{"compound": "CaO2(001)/SrSe(100)", "method": "r²SCAN+rVV10", "work of separation [J/m²]": 0.531, "shortest distance across [Å]": 3.09, "interface dipole [eV]": -0.150}